Computed values

MnO$_{3}$Si (C2/c, No. 15) / r2SCAN / density: 3.76 g/cm³ / energy above competing phases: -3 meV/atom / cohesive energy: 5.88 eV/atom; vs measured: MnO3Si (P-1): density = 3.6 g/cm³ (293 K)
CuInSeS (I212121) / r²SCAN+rVV10 / density: 5.34 g/cm³ / energy above competing phases: 4 meV/atom / cohesive energy: 3.72 eV/atom